Computed values

r2SCAN+rVV10//rev-vdW-DF2 predicts that the reaction Ti(CH3NCH2)(N(CH3)2)2(Cp)* → Ti(N(CH3)2)2(Cp)* + CH3NCH2* on Si-terminated C49-TiSi2(021) (axes a < c < b) (remark: the same calculation in rev-vdW-DF2 missed its lab check) has an activation barrier from the adsorbed reactant of 0.79 eV.
RPBE//rev-vdW-DF2 predicts that the reaction Al(N(CH3)2)(Cp)* → Al(Cp)* + N(CH3)2* on Al/Sc-terminated Al3Sc(111) has an activation barrier from the adsorbed reactant of 0.62 eV.
rev-vdW-DF2 predicts that the reaction Al(Cp)* → Al* + (Cp)* on Al-terminated Al3Ta(110) (remark: this method missed its lab check) has an activation barrier from the adsorbed reactant of 0.36 eV and an energy of the transition state relative to the gas-phase reactant of -1.07 eV.
rev-vdW-DF2 gives the reaction Ru(CH3NC(CH3)NCH2)(Me-amd)(CO)2* → Ru(Me-amd)(CO)2* + CH3NC(CH3)NCH2* on Ru(10-11) (Me-amd: N,N'-dimethylacetamidinate) (remark: this method missed its lab check) an activation barrier from the adsorbed reactant of 0.10 eV.
optB88-vdW//rev-vdW-DF2 gives AlCl₂(a) → AlCl(a) + Cl(a) on the Rh(111) facet (remark: the same calculation in rev-vdW-DF2 missed its lab check) an activation barrier from the adsorbed reactant of 0.20 eV.
RPBE//rev-vdW-DF2 gives Cl atom transfer from adsorbed CH₃Cl to the Al-terminated Al₃Ti(110) surface, leaving CH₃* an activation barrier from the adsorbed reactant of 0.88 eV and an energy of the transition state relative to the gas-phase reactant of 0.93 eV.
r2SCAN+rVV10//rev-vdW-DF2 gives the H-elimination step cyclo[CH₂CH₂CH₂CH₂CH₂]* → cyclo[CH₂CH₂CH₂CH₂CH]* + H* on an Cu(111) slab (remark: the same calculation in rev-vdW-DF2 missed its lab check) an activation barrier from the adsorbed reactant of 1.36 eV and an energy of the transition state relative to the gas-phase reactant of 0.79 eV.
r2SCAN+rVV10//rev-vdW-DF2 predicts that the reaction AlH(EtCp)* → AlH* + (EtCp)* on Al/Ir-terminated IrAl(110) (remark: the same calculation in rev-vdW-DF2 missed its lab check) has an activation barrier from the adsorbed reactant of 0.50 eV.
RPBE//rev-vdW-DF2 predicts that the reaction Si2H6* → 2 SiH3* on Mo(110) precovered with 8.9 Cl per nm² (1.12 nm² cell) (remark: an adsorbed state may be short-lived; the layer rearranges into a higher form than its reference, and a lower one may exist; only an estimate, as no saddle converged; the reactant is unbound in this method, so this means little) has an activation barrier from the adsorbed reactant of 2.51 eV.
optB88-vdW//rev-vdW-DF2 gives the reaction Hdmap* → dmap* + H* on Ni/Si-terminated NiSi(111) (Hdmap: 1-dimethylamino-2-propanol, dmap: 1-dimethylamino-2-propoxide) (remark: the same calculation in rev-vdW-DF2 missed its lab check) an activation barrier from the adsorbed reactant of 0.42 eV and an energy of the transition state relative to the gas-phase reactant of -0.98 eV.
optB88-vdW//rev-vdW-DF2 predicts that the reaction IrH(CO)2* → Ir(CO)2* + H* on Ir(111) (remark: the same calculation in rev-vdW-DF2 missed its lab check) has an activation barrier from the adsorbed reactant of 0.20 eV.
RPBE//rev-vdW-DF2 gives the reaction Ta(N(CH3)2)3(NH)* → Ta(N(CH3)2)3N* + H* on N-terminated ε-TaN(10-11) an activation barrier from the adsorbed reactant of 1.32 eV.
r2SCAN+rVV10//rev-vdW-DF2 gives the dissociation step *SiCl₂CH₃ → *CH₃ + *SiCl₂ on the (100) facet of CoSi terminated by both Co and Si (remark: the same calculation in rev-vdW-DF2 missed its lab check; the slab's lower magnetic state isn't used) an activation barrier from the adsorbed reactant of 0.88 eV.
rev-vdW-DF2 gives CH₃CH₂OH(a) → CH₂CH₂OH(a) + H(a) on the W(110) facet (remark: this method missed its lab check) an activation barrier from the adsorbed reactant of 0.65 eV and an energy of the transition state relative to the gas-phase reactant of -0.32 eV.
rev-vdW-DF2 gives *CCHCHCHC → *CHCHC + *CHC on the Si-terminated (111) facet of NiSi₂ (remark: this method missed its lab check; the surface itself rearranges) an activation barrier from the adsorbed reactant of 1.20 eV.
r2SCAN+rVV10//rev-vdW-DF2 predicts that the reaction AlH(acac)* → Al(acac)* + H* on Al/Ni-terminated NiAl(110) (acac: acetylacetonate) (remark: the same calculation in rev-vdW-DF2 missed its lab check) has an activation barrier from the adsorbed reactant of 0.12 eV.
rev-vdW-DF2 gives the elementary step cyclo[CCCHCHCH]* → cyclo[CCCCHCH]* + H* on ScSi(010) (Sc/Si termination, lattice parameters c < a < b) (remark: this method missed its lab check; the barrier may be too low, as DFT didn't follow the whole path) an activation barrier from the adsorbed reactant of 1.38 eV.
RPBE//rev-vdW-DF2 gives the reaction OSiO* → SiO* + O* on Si-terminated CoSi2(111) an activation barrier from the adsorbed reactant of 1.41 eV.
RPBE//rev-vdW-DF2 predicts that the dissociation step *RhH(PF₃) → *RhH + *PF₃ on the (110) facet of RhAl terminated by both Al and Rh (remark: the barrier may be too low, as DFT didn't follow the whole path; an earlier saddle may be higher) has an activation barrier from the adsorbed reactant of 0.98 eV.
RPBE//rev-vdW-DF2 gives the reaction Co(cyclo[CCHCHCHCH])(CO)2* → Co(CO)2* + cyclo[CCHCHCHCH]* on Co(0001) an activation barrier from the adsorbed reactant of 0.94 eV.
rev-vdW-DF2 predicts that the reaction Ni(acac)* → Ni* + acac* on Ni(111) (acac: acetylacetonate) (remark: this method missed its lab check) has an activation barrier from the adsorbed reactant of 0.71 eV.
optB88-vdW//rev-vdW-DF2 gives the fragmentation of adsorbed W(CH₃)₆ into W(CH₃)₅ and CH₃ adspecies on Si-terminated t-WSi₂(112) (remark: the same calculation in rev-vdW-DF2 missed its lab check) an activation barrier from the adsorbed reactant of 0.17 eV and an energy of the transition state relative to the gas-phase reactant of -0.56 eV.
RPBE//rev-vdW-DF2 gives the reaction Mo((CH3)3CN)2(N(CH3)2)(NH2)* → Mo((CH3)3CN)2(N(CH3)2)* + NH2* on Mo/N-terminated β-Mo2N(001) (remark: the program warned about an electronic state) an activation barrier from the adsorbed reactant of 0.88 eV.
r2SCAN+rVV10//rev-vdW-DF2 gives scission of surface-bound Al(CH₃)ClI into surface-bound AlClI and CH₃ on the Al termination of θ-CuAl₂(001) (remark: the same calculation in rev-vdW-DF2 missed its lab check) an activation barrier from the adsorbed reactant of 0.59 eV and an energy of the transition state relative to the gas-phase reactant of -1.21 eV.